Computed values

When CoSnO3(11-20) (R3c, No. 161) (O-terminated, with O and O beneath) is calculated with r2SCAN+U, the moment within spheres of topmost atoms (Co) is 2.51 μB.
We ran r2SCAN+rVV10 on HgCdS2(100) (Pmn21, No. 31) (HgCdS2-terminated, with HgCdS2 beneath) and found that its tensile surface stress averaged over directions is 0.2 N/m.
When interstitial Br in LiCaYBr6 (P-31c) (in the growth that favours it most) is calculated with r2SCAN+rVV10 with HSE06 band edges, the formation energy with Fermi level at valence band top (charge +1) is 0.91 eV, the formation energy with Fermi level at valence band top (charge 0) is 1.89 eV and the formation energy with Fermi level at valence band top (charge -1) is 3.95 eV.
We ran r2SCAN with HSE06 band edges on a N-for-O substitution (NO) in LiCl·H2O (Cmcm, No. 63) (remark: further charges may be stable) and found that its emission width at 300 K (electron capture at charge 0) is 0.78 eV.